Crystal, Symmetry, Method, Energy of formation [eV/atom]
HfZrSn2O8, Pmmm, r²SCAN+rVV10, -2.86
Pb3Sn3STe5, Pmmm, PET-OMAD-S (machine-learned potential), -0.33
TiTaCo2, P4/mmm, DFT (PBE), -0.28
Ta6GaPb, Pm-3, DFT (PBE), 0.12